With ωB97X-D3(BJ), we obtain for gaseous GeMe3(SiMe3)⁺ (doublet, cation of: trimethyl(trimethylsilyl)germane) a Hirshfeld charge on Ge of 0.45 e, a Hirshfeld charge q(CH3) of each methyl ligand of 0.02 e, a Hirshfeld charge on the trimethylsilyl ligand of 0.49 e, a Hirshfeld Nα − Nβ for the Ge atom of 0.34, a Hirshfeld spin density on each methyl ligand of 0.06 and a Hirshfeld spin population on the trimethylsilyl ligand of 0.49.
Calculations on the isolated neutral Fe–Sb diatomic system (lowest electronic state found, head-on collision, by centre-of-mass energy) with scalar-relativistic ωB97M-V (remark: not checked against measurements) yield a r_min at 1 eV of 1.955 Å, a r_min at 3 eV of 1.833 Å, a r_min at 10 eV of 1.624 Å, a r_min at 30 eV of 1.389 Å, a r_min at 100 eV of 1.109 Å and a r_min at 300 eV of 0.859 Å.